At the HSE12 level, the (010) facet of HfPd6Zn5 (Cmmm, no. 65) (12.0 Å thick film) (remark: doubtful) shows a DOS within ~0.2 eV of EF of 0.362 states/eV per atom.
At the DFT-r2SCAN level, the (010) facet of HfSc5Zn6 (Cmmm, no. 65) (20.9 Å thick film) shows an avg. NN distance rNN of 2.848 Å, an extent of the slab's atomic coordinates along the surface normal of 18.89 Å and a minimum atomic pair distance r_min of 2.802 Å.
According to DFT-HSE06, YbFeGe (C2/m) has a DOS within ~0.2 eV of EF of 0.404 states/eV per atom, a spin polarisation of the electronic states near the Fermi level of 3.75 % and a maximum spin magnetic moment on a single atom of 2.876 Bohr magnetons.
At the DFT-HSE06 level, a neutral H interstitial in HfCo4Zn8 (C2/m) (26-atom cell) (remark: doubtful: the cells may be in different spin or electronic states, so their differences needn't come from the stated change) shows a DOS within ~0.4 eV of EF of 0.243 states/eV per atom, a spin polarisation of the electronic states near the Fermi level of 16.83 %, a net magnetic moment of the simulation cell (spin only) of 15.05 Bohr magnetons and a maximum spin magnetic moment on a single atom of 1.870 Bohr magnetons.
According to r²SCAN+SOC, a neutral Pd vacancy in Ca3Pd2 (P4/mbm, no. 127) (30 atoms per supercell) has a DOS within ~0.4 eV of EF of 0.461 states/eV per atom.
At the DFT-HSE06 level, Ba7Pb2SrTe10 (Amm2, no. 38) shows a mean Ba–neighbor distance (6 nearest neighbors) of 3.470 Å.
According to DFT-HSE06, a neutral Al vacancy in ScGa2AlN4 (Cmmm) (32-atom cell, from the pure elements) (remark: doubtful: it includes the strain energy of another functional's geometry) has a formation enthalpy of 10.20 eV.
According to DFT-HSE06, a neutral P vacancy (next to 1 Nb and 5 Ta) in NbP4Ta3 (Imm2, no. 44) (32 atoms per supercell) has a DOS within ~0.4 eV of EF of 0.218 states/eV per atom.
At the DFT-PBEsol level, the (010) facet of As3B2In2P (Cm, no. 8) (9.3 Å thick film) shows a surface energy per unit area of 0.30 J/m².
According to r²SCAN+rVV10, a neutral W vacancy in W2TiMoTe8 (P-6m2) (36-atom cell) has a DOS within ~0.4 eV of EF of 0.473 states/eV per atom.
According to DFT-PBEsol, the (100) facet of C2Ge5Si3 (Imm2, no. 44) (3.6 Å thick film) has an electron work function of 4.47 eV.
At the DFT-HSE06 level, the (100) surface of CoPd3 (I4/mmm) (5.7 Å film) shows a calculated bandgap energy of 0.00 eV.
According to rMS-RPBEl, a S atom occupying an O lattice site in Ba3O12Ta4 (Im-3m, no. 229) (x_S = 8.33%) has a DOS within ~0.4 eV of EF of 0.204 states/eV per atom.
At the DFT-HSE06 level, La2Zr2O7 (lanthanum zirconate) (Fd-3m, no. 227) shows a calculated largest Eg near the Fermi energy of 5.621 eV and a calculated E_LUMO − E_HOMO of 5.621 eV.
According to MS1, InGaAl3As5 (Cm) has a calculated bandgap energy of 1.55 eV.
At the DFT-r2SCAN level, Cu2NiPd4 (C2/m) shows a DOS within ~0.4 eV of EF of 0.748 states/eV per atom, a spin polarisation of the electronic states near the Fermi level of -33.44 %, a maximum spin magnetic moment on a single atom of 1.034 Bohr magnetons and an energy relative to the composition-weighted average of Cu2Pd5 and Cu2Ni5 in their C2/m forms of -10.74 meV per atom.
At the DFT-HSE06 level, MgScZr2 (P4mm) shows a DOS within ~0.2 eV of EF of 0.839 states/eV per atom and a mean magnitude of the group velocity on the Fermi surface of 2.381 10⁵ m/s.
According to DFT-r2SCAN, a neutral Hf vacancy in Fe2GeHf (Fm-3m, no. 225) (32 atoms per supercell, pure elements as reference) (remark: doubtful: the run may have ended in a false, metastable or unconverged electronic or spin state) has a formation enthalpy of 2.04 eV.
According to HISS, a Zr atom occupying a Nb lattice site in SnNb2O6 (tin niobate) (C2/c, no. 15) (x_Zr = 25%) (remark: doubtful) has a calculated largest Eg near the Fermi energy of 1.356 eV. Measurements on undoped SnNb2O6 (C2/c) find an optical gap of 2.3 eV (powder, diffuse reflectance).
At the r²SCAN+rVV10 level, the (100) facet of Co2Cu5 (C2/m, no. 12) (8.2 Å thick film) shows a DOS within ~0.2 eV of EF of 0.536 states/eV per atom, a spin polarisation of the electronic states near the Fermi level of -45.55 % and a maximum spin magnetic moment on a single atom of 2.001 Bohr magnetons.
According to DFT-r2SCAN, AlPd2Pt13 (Amm2, no. 38) (near configuration) has a DOS within ~0.4 eV of EF of 1.158 states/eV per atom and an energy change ΔE on forming the pair from isolated defects of 0.164 eV.
At the DFT-PBEsol level, Al7CoIr8 (Fd-3m, no. 227) (far configuration) shows a DOS within ~0.4 eV of EF of 0.410 states/eV per atom, a spin polarisation of the electronic states near the Fermi level of -31.82 %, a net magnetic moment of the simulation cell (spin only) of 4.809 Bohr magnetons and a maximum spin magnetic moment on a single atom of 1.657 Bohr magnetons.
According to DFT-r2SCAN, Al substituting for Ni (site 1 of 2) in La4Ni3O8 (Fmmm) (1 in 6) has an a-axis length of 5.614 Å, a b lattice parameter of 5.615 Å, a c lattice constant of 26.19 Å and a ⟨dNN⟩ (dopant site, 4-fold coordination) of 1.871 Å.
According to DFT-r2SCAN, an Ir atom occupying a Ru lattice site in Al3MoRu4 (I4/mmm, no. 139) (1 of 16 replaced) (remark: doubtful) has a DOS within ~0.4 eV of EF of 0.347 states/eV per atom.